First-principles data

| compound | system | functional | remark | reaction energy from total electronic energies [eV] | ΔG_rxn (200 °C, each gas at 1 bar) [eV] | ΔG_rxn (300 °C, each gas at 1 bar) [eV] | ΔG_rxn (400 °C, each gas at 1 bar) [eV] |
|---|---|---|---|---|---|---|---|
| reaction Mo(N(CH3)2)4(g) + 4 H2(g) → Mo(s) + 2 N2(g) + 8 CH4(g) | - | optB88-vdW//rev-vdW-DF2 | this method missed its lab check, putting depositions too far uphill | -5.74 | -9.19 | -9.93 | -10.65 |
| the reaction 1/2 [RuF5]2(g) + 5/2 CH3CH2OH(g) → Ru(s) + 5/2 CH3CHO(g) + 5 HF(g) | - | r2SCAN+rVV10//rev-vdW-DF2 | this method missed its lab check, putting depositions too far uphill | -0.39 | -3.89 | -4.54 | -5.19 |
| the reaction Rh(C2H4)2(acac)(g) + 8 N2O(g) → Rh(s) + 2 C2H4(g) + 5 CO2(g) + 7/2 H2(g) + 8 N2(g) | acac: acetylacetonate | rev-vdW-DF2 | this method missed its lab check, putting depositions too far uphill | -17.08 | -24.55 | -25.87 | -27.21 |